DFT results

GLLB-SC run on monoclinic yttria [P21/m], ε_biax = +0.75% in the (010) plane finished: mean electron effective mass = 0.96 m_e
PBE run on orthorhombic TiNb2N3 [Immm] finished: formation energy = -1.23 eV/atom